Simulation summary

AgHg2AlSe4 in I-42m; PET-OMat-S (machine-learned potential); atomic volume: 28.0 Å³/atom
EuCo4P3 in P4/mmm, tetragonal, ε_biax = +2% in the (001) plane; r2SCAN; net magnetic moment μ: 0.86 μB per atom
NaLi2AcP2 in P-3m1, trigonal, +1.6% [0001] uniaxial strain, lateral dimensions fixed; r2SCAN (remark: doubtful: the cell may not be fully relaxed); total energy per atom referenced to zero strain: 1.338 meV atom⁻¹; uniaxial normal stress (compression negative): 1.373 GPa
Ba2BiTaO6 in Amm2, orthorhombic; MACE-MPA-0+D3(BJ) (machine-learned potential); atomic volume: 16.8 Å³/atom
Ti3Mo5 in Cmmm, orthorhombic; r2SCAN; E_f: -0.06 eV per atom
NbSn2S6 in C2/m, +3% uniaxial strain along [001]; HSE06+D3(BJ); average DOS within approximately ±0.2 eV of the Fermi level: 0.107 states/eV per atom
Al6BAs7 in R3m, rhombohedral; PET-OMat-S (machine-learned potential); lowest q = 0 optical phonon frequency ν_opt (minus sign if imaginary): 40.29 1/cm
LiAg2InCl6 in R3, rhombohedral; HSE06 (remark: doubtful: it includes the strain energy of another functional's geometry); E_f: -1.10 eV per atom
C3H20N4S10 in Fmm2, orthorhombic, pressurized to 1 GPa; r2SCAN+D3(BJ); atomic volume: 12.6 Å³/atom
Mg4Zn3CdSe8 in C2, monoclinic, +4.5% [001] uniaxial strain, lateral dimensions fixed; r2SCAN0; theoretical lowest direct bandgap: 3.559 eV
W2IrRh3Al2 in Cmcm, orthorhombic; HSE06; theoretical band gap E_g: 0.00 eV
LaPdPtGe2 in F222, orthorhombic, I-4m2 configuration; HSE03; theoretical band gap E_g: 0.00 eV